Simulation summary

| formula | symmetry | method | result |
|---|---|---|---|
| AgMgF4 | P21/c | r²SCAN | Curie Weiss temperature 0.12 K |
| tetragonal Eu2Be2SiO7 | P-421m | r²SCAN | volume 11.0 Å³ per atom |
| K2TeI2Cl4 | I4/m | r2SCAN+rVV10 | distance to the next valence band 0.95 eV |
| C2H6N2O | P212121 | r2SCAN+rVV10 shifted to the HSE06 gap | refractive index at 589 nm (along a) 1.51; refractive index at 589 nm (along b) 1.61; refractive index at 589 nm (along c) 1.62 |